Calculated properties

## Sr7In3N2 in Cmmm, (021) surface
r²SCAN results
surface energy: 0.6 J/m²